DFT results

Crystal & Case & Functional & Remark & Doping reaction energy (reactant: rutile TiO$_2$, by-product: monoclinic HfO$_2$) [eV per Ti] \\
\hline
slab model of the monoclinic Hf$_{0.5}$Zr$_{0.5}$O$_2$ (001) surface (P21/c, free-standing, 6 cation layers) & Hf and Zr in alternate planes, 2×1 cell, bare, doped with 1 Ti for Hf per 53 Å² cell, dopants in the second cation layer at the face with the lower vacuum level before doping & one-shot HSE06 on r2SCAN+rVV10 orbitals and geometries & not checked against measurements & 0.175 \\